## amorphous phase of In-Ga-Zn-O with 2:1:3 cation stoichiometry, Zn atom (bonded to 4 O; to 5 O without the defect; 2.13 Å from the defect) at interstitial H (charge -1; as a hydroxyl; nearest metals Zn at 2.1 Å, Zn at 2.3 Å, Zn at 2.4 Å, In at 2.5 Å and In at 2.7 Å)
DFT-r2SCAN results
remark: such values missed their lab check; a learned potential made the glass; the structure isn't a minimum in HSE06; metals trap two of the electrons, and in HSE06 such forms are almost never as stable as charge +1; includes a lasting rearrangement of the glass
quadrupole coupling C_Q of ⁶⁷Zn: -19.2 MHz
field-gradient asymmetry η: 0.80

## non-crystalline Ga-Zn oxide of metal composition Ga:Zn = 1:2, Zn atom (bonded to 3 O; to 4 O without the defect; 1.86 Å from the defect) at an O vacancy (charge 0; the missing O was bonded to 1 Ga and 3 Zn; nearest metals Zn at 1.7 Å, Zn at 1.8 Å, Zn at 1.9 Å, Ga at 3.0 Å and Zn at 3.2 Å)
DFT-r2SCAN results
remark: such values missed their lab check; a learned potential made the glass; includes a lasting rearrangement of the glass
quadrupole coupling C_Q of ⁶⁷Zn: 12.4 MHz
field-gradient asymmetry η: 0.32

## non-crystalline In-Zn oxide of metal composition In:Zn = 1:5, Zn atom (bonded to 4 O; 2.74 Å from the defect) at interstitial H (charge -1; as a hydroxyl; nearest metals Zn at 2.4 Å, Zn at 2.5 Å, Zn at 2.7 Å, Zn at 2.8 Å and Zn at 2.8 Å)
DFT-r2SCAN results
remark: such values missed their lab check; a learned potential made the glass; it may ionize in a larger cell; metals trap two of the electrons, and in HSE06 such forms are almost never as stable as charge +1
quadrupole coupling C_Q of ⁶⁷Zn: -25.1 MHz
field-gradient asymmetry η: 0.53